DFT results

HfZrO4 (I41/a), neutral O vacancy, 24-atom cell by LDA => theoretical widest DOS gap near the Fermi level E_F 2.680 eV, theoretical HOMO-LUMO gap 0.898 eV